* Sr5Sn3 (I4/mcm), (112) surface, ending in 2 Sr over Sr: DFT-r2SCAN vacuum work function 2.2 eV
* ruthenium aluminum silicide (Ru3Al2Si3) (#2), Ru_Al defect, Wyckoff 2i, at 0.05 0.64 0.27 in direct coordinates: r2SCAN with HSE06 band edges (-/0) charge transition level above the VBM 0.15 eV, (-/0) charge transition level below the CBM 0.45 eV, (2-/-) charge transition level above the VBM 0.17 eV, (2-/-) charge transition level below the CBM 0.43 eV, (3-/2-) charge transition level above the VBM 0.54 eV, (3-/2-) charge transition level below the CBM 0.07 eV